{"compound": "Ba2Sm2Fe4O11", "space_group": "Cmmm", "method": "r²SCAN+U", "electron effective mass along [010] [mₑ]": 1.8, "electron effective mass along the a axis [mₑ]": 2.7, "effective mass of electrons along the crystallographic c axis [mₑ]": 3.4}
{"compound": "MoTeSe", "space_group": "R3m, rhombohedral", "method": "r²SCAN+rVV10", "conduction-band effective mass parallel to the ab plane [mₑ]": 0.69, "effective mass of electrons along the crystallographic c axis [mₑ]": 0.61}
{"compound": "Cs2TeS2", "space_group": "Cmc21, orthorhombic", "method": "r²SCAN+rVV10", "electron effective mass along the a axis [mₑ]": 0.35, "effective mass of electrons along the crystallographic c axis [mₑ]": 0.54, "electron effective mass along [010] [mₑ]": 10}
{"compound": "tungsten sulfide WS2", "space_group": "P-6m2, hexagonal", "method": "r²SCAN+rVV10", "conduction-band effective mass parallel to the ab plane [mₑ]": 0.60, "effective mass of electrons along the crystallographic c axis [mₑ]": 0.62}